Simulation summary

Cl at an interstitial site in iridium in Fm3̄m (lowest-energy site, Cl coordinated by 4 Ir) was studied in r2SCAN meta-GGA, where its Cl Bader charge equals -0.28 e and its Cl Bader volume equals 10.4 Å3. Within HSE06-D3(BJ)//r²SCAN+rVV10, the reaction Ni(CH3)* + Cl* + CH4(g) → Ni(CH3)2* + HCl(g) at the added Ni atom (originally bonded to 4 Cl) on NiCl₂(101̄4) + 1 NiCl₂ unit (surface area of 1.44 nm² per cell) (remark: not checked against measurements; another spin state is close in energy) is found to have a ΔE_rxn for the ligand-uptake step of 1.46 eV. F-43m InP containing 3.1×10²⁰ cm⁻³ of C_P defects (1.56% of P sites) (periodic dopant array, charge state q = 0, cell fixed to the undoped r2SCAN+rVV10 lattice, no SOC) was studied in TASK on r²SCAN geometries (remark: not checked against measurements), where its dopant-induced VB edge shift (host-core reference) equals 0.030 eV, its VBM spectral weight equals 99 %, its C contribution to the valence band maximum equals 1.8 %, its ΔE_C on doping (host-core aligned) equals -0.052 eV, its spectral weight P_Km(k) of the conduction band edge state equals 95 % and its C character of the CBM equals 2.0 %. Within r2SCAN meta-GGA, a Ga atom (bonded to 5 O; 3.85 Å from the defect) at interstitial H (charge +1; as a hydroxyl; nearest metals Ga at 2.4 Å, In at 2.7 Å, Ga at 2.8 Å, Zn at 2.9 Å and In at 3.5 Å) in amorphous InGaZnO4 of low density (5.53 g/cm³) (remark: not checked against measurements; a learned potential made the glass; without the cell's charged background, about 0.2 eV higher per unit of positive charge; with the core hole its sign may differ) is found to have a Ga 1s XPS binding energy shift (initial-state approximation) referenced to the mean of all Ga sites in the defect-free film of -0.59 eV and a Ga 1s binding energy shift without final-state effects, relative to the same atom in the absence of the defect of -0.43 eV. gaseous SO2Cl2 was studied in PBE0-D3(BJ), where its electric dipole moment equals 1.84 D, its ε_HOMO equals -9.89 eV, its calculated H-L gap equals 6.88 eV, its ZPVE equals 32.9 kJ/mol, its S⦵(298 K) equals 311 J/(mol K) and its harmonic ν̃ of the most intense IR band equals 596 cm⁻¹. Sb on Ga's site in β-Ga2O3 in C2/m (charge +2, on the Ga site with 6 O at 1.94 to 2.07 Å, atom: O with 3 Ga at 1.93 to 2.19 Å and 1 Sb at 2.02 Å, 2.0 Å from the defect) was studied in r²SCAN ΔSCF (remark: such values missed their lab check), where its O 1s XPS chemical shift vs. the equivalent site in the defect-free crystal equals 1.39 eV, its O 1s core-level shift with respect to the site-averaged pristine bulk value equals 1.49 eV, its initial-state term of ΔE_B(O 1s) (defective minus perfect crystal, same site) equals 1.49 eV and its final-state relaxation contribution to the O 1s BE shift from the perfect-lattice value at the same site equals -0.10 eV. Within scalar-relativistic r²SCAN, an isolated Sr⁰–Pt⁰ atom pair (collision treated classically, repulsive wall only, lowest state found, as a function of relative translational energy) (remark: not checked against measurements) is found to have a MTCS at 100 eV of 4.97 Å², a MTCS at 300 eV of 3.31 Å², a MTCS at 1000 eV of 1.93 Å² and a MTCS at 3000 eV of 1.07 Å². Within optB88-vdW//rev-vdW-DF2, CO adsorbed on Rh(211) precovered with 15.0 O per nm² (1.07 nm² cell) (remark: the same calculation in rev-vdW-DF2 missed its lab check on clean surfaces; an adsorbed state may be short-lived; the search may have missed a lower arrangement of the layer) is found to have an energy of adsorption (negative = exothermic) of -0.95 eV and a shift in adsorption energy vs. the clean surface (positive if weaker) of 1.16 eV. scandium monosilicide in Cmcm (at stoichiometry) was studied in r²SCAN + transition-state theory with r²SCAN vibrations (remark: this method missed its lab check on diffusion in compounds; a lower path may exist), where its activation energy for net-transport (non-tracer) diffusion of whole formula units along the b axis at 300 °C equals 5.11 eV, its log10 D_b of whole formula units (D_b in cm²/s, net transport along b, not tracer) at 100 °C equals -67.9, its log10 D_b of whole formula units (D_b in cm²/s, net transport along b, not tracer) at 300 °C equals -43.7, its log10 D_b of whole formula units (D_b in cm²/s, net transport along b, not tracer) at 400 °C equals -37.0, its b-axis D_0 of the net-transport diffusivity of complete formula units, not tracer equals 20 cm²/s and its b-axis activation volume for net diffusive transport of whole formula units (not tracer diffusion) equals 0.68 atomic volumes. the gas-phase dissociative ionization e⁻ + SiH(NSi2H6) → Si(NSi2H6)⁺ + H + 2 e⁻ was studied in r²SCAN-D4//ωB97X-D3(BJ) (remark: not checked against measurements), where its thermochemical threshold at 0 K equals 9.54 eV. gaseous IrBr3 (name: iridium tribromide) was studied in ωB97M-V without VV10//ωB97X-D3(BJ) (remark: not checked against measurements), where its mean static electronic polarisability equals 16.9 Å3. Within GGA-PBEsol, rutile TiO2 with 2 Al for Ti and 1 O vacancy in 8 formula units (lowest arrangement found, (100) film clamped to the lattice of RuO2, space group P1, the ideal rutile cell's axes) (remark: the same calculation in r2SCAN+rVV10 missed its lab check; functionals give different space groups; the cell is polar, so this may be a frozen ferroelectric's response; r2SCAN+rVV10 missed a lab check of how strain shifts anatase's soft mode; undoped rutile TiO2 comes out much too soft) is found to have a soft-mode frequency (E ∥ a) of 248 cm⁻¹, a soft TO mode frequency for E ∥ b of 248 cm⁻¹, a soft-mode frequency along the c axis of 133 cm⁻¹, a relative weight of the soft mode in the phonon part of the permittivity (E ∥ a) of 0.17, a relative contribution of the soft mode to the lattice dielectric constant along b of 0.17 and a fraction of the c-axis ionic permittivity due to the soft mode of 0.15. Hf-doped anatase TiO₂ (1 Hf replacing Ti per 16 f.u.) (at equilibrium lattice parameters) was studied in r²SCAN+rVV10 (remark: this method missed its lab check; these methods wrongly put other TiO2 phases below rutile), where its total energy with respect to the rutile phase equals -2.2 meV per formula unit. Within rev-vdW-DF2//r²SCAN+rVV10, the reaction [C5HF6O2]* + Mo(CO)6 → [C5HF6O2]Mo(CO)5* + CO at a full inhibitor layer of hexafluoroacetylacetone (enol) (bound by Hhfac → C5HO2F6* + ½ H2; 2.0 per nm²) on bare (110) face of tungsten (A = 1.48 nm² per cell) (remark: not checked against measurements) is found to have an energy of the adsorbed products relative to the separated reactants of -0.12 eV. Within transition-state theory with Eckart tunneling on CCSD(T)//ωB97X-D3(BJ), the gas-phase protolysis GeCl4 + HI → GeCl3I + HCl (remark: the same calculation in ωB97M-V missed its lab check on rates; its basis overbinds saddles with such heavy atoms, so the barrier is probably too low) is found to have a log₁₀ of the second-order rate constant (cm³ molecule⁻¹ s⁻¹) in the infinite-pressure limit at 100 °C of -33.7, a log₁₀ of the second-order rate constant (cm³ molecule⁻¹ s⁻¹) in the infinite-pressure limit at 200 °C of -29.3, a log₁₀ of the second-order rate constant (cm³ molecule⁻¹ s⁻¹) in the infinite-pressure limit at 300 °C of -26.4 and a log₁₀ of the second-order rate constant (cm³ molecule⁻¹ s⁻¹) in the infinite-pressure limit at 400 °C of -24.3. Methoxo(methyl)bis(methylcyclopentadienyl)hafnium adsorbed on a full inhibitor layer of bis(dimethylamino)dimethylsilane (bound by SiMe2(NMe2)2 → SiC6H17N2* + ½ H2; 1.9 per nm²), less one molecule per cell, on bare (0001) face of ruthenium (A = 1.57 nm² per cell) was studied in r²SCAN+rVV10, where its shortest carbon–ruthenium distance, from the molecule to the surface equals 2.29 Å, its z(Hf, precursor) − z(top heavy atom, undisturbed layer) equals -0.2 Å and its net Bader charge of the adsorbed molecule equals -0.21 e. the Σ13 (320)[001] symmetric tilt grain boundary in rock-salt ZrN was studied in r²SCAN + Landauer transport (remark: this method missed its lab check on pure metals' clean boundaries; may not be converged), where its areal resistance equals 0.945 fΩ m², its ⟨R⟩, average electron reflection probability equals 51.5 % and its area-normalised Landauer conductance, G/A equals 0.5449 ×10¹⁵ S/m². Within rev-vdW-DF2, one W adatom on the S-terminated face of free-standing Janus WSSe monolayer (2H phase) is found to have a lowest-energy charge state for a mid-gap Fermi level of 0.00 e. Within GGA-PBEsol, tetragonal (P42/nmc) ZrO2 with Al on 12.5% of the cation sites, Ti on 6.25% of the cation sites and compensating vacancies on 3.12% of the O sites (stress-free, one quasi-random Zr26Al4Ti2O62 cell) (remark: not checked against measurements) is found to have a pseudocubic short-axis length of 5.028 Å, an intermediate pseudocubic lattice constant of 5.049 Å and a long-axis lattice parameter of the pseudocubic cell of 5.189 Å. Er on Al's site in zinc-blende AlAs in F-43m was studied in DD-RSH-CAM (remark: this charge state isn't settled), where its shortest Er–As bond length, q = +2 equals 2.79 Å, its magnitude of the Er displacement from its lattice site for defect charge +2 equals 0.98 Å, its shortest Er–As bond length, q = +1 equals 2.72 Å, its magnitude of the Er displacement from its lattice site for defect charge +1 equals 0.57 Å, its shortest Er–As bond length, q = 0 equals 2.69 Å and its magnitude of the Er displacement from its lattice site for defect charge 0 equals 0.15 Å. Mg at an interstitial site in diamond (carbon) (defects of charge +2 at 1 × 10²⁰ cm⁻³, no scattering by free electrons or holes) was studied in HSE06 (partly with r²SCAN force constants) + T-matrix and Boltzmann transport (remark: the same calculation in r2SCAN missed its lab check on dopants that give free carriers; from a small supercell, whose images affect the defect strongly), where its lattice thermal conductivity κ_L at 300 K with the defect modeled as a massless force-constant perturbation equals 812 W m-1 K-1. the reaction Ir(acac)(CO)2* → Ir(CH3C(O)CHC(CH2)O)(CO)2* + H* on Al/Ir-terminated IrAl(110) (acac: acetylacetonate) was studied in harmonic transition-state theory on rev-vdW-DF2 (remark: this method missed its lab check on barriers), where its log10 of the forward rate constant in s⁻¹ at 200 °C equals 5.4, its log10 of the forward rate constant in s⁻¹ at 300 °C equals 6.5, its log10 of the forward rate constant in s⁻¹ at 400 °C equals 7.2, its log10 of the backward rate constant in site⁻¹ s⁻¹ at 300 °C and unit coverages equals 1.4 and its log10 of the reactive sticking probability at 300 °C equals 0.0. Within HSE06 + one-dimensional multiphonon theory, a complex of B at the Si position and H at an interstitial site in beta-trisilicon tetranitride in P6₃/m (spin magnetic moments of 1 and 0 μB in charge states -1 and -2, respectively, metastable in charge state -2) (remark: one charge is never the lowest (negative U); it has rearranged away from the named sites; the pair isn't bound at some charges; one vibration describes it poorly; from an extrapolated curve; other routes probably dominate; depends on where the coupling is taken; such values missed their lab check badly, and real capture can be far faster) is found to have a direct multiphonon-emission cross section for valence-band hole capture at 300 K, q = -2 of 1.9e-15 cm², a direct multiphonon-emission cross section for valence-band hole capture at 150 K, q = -2 of 3.5e-15 cm², a direct multiphonon-emission cross section for valence-band hole capture at 450 K, q = -2 of 1.6e-15 cm², a direct multiphonon hole capture coefficient at 300 K for the defect in charge state -2 of 2.2e-08 cm³/s and a thermal activation energy of σ_p near 300 K, hole capture by the defect in charge state -2 of -0.02 eV. Within r²SCAN-D4//ωB97X-D3(BJ), the gas-phase dissociative ionization e⁻ + ZnMeBr → ZnMe + Br⁺ + 2 e⁻ (remark: not checked against measurements) is found to have a thermochemical threshold at 0 K of 15.94 eV.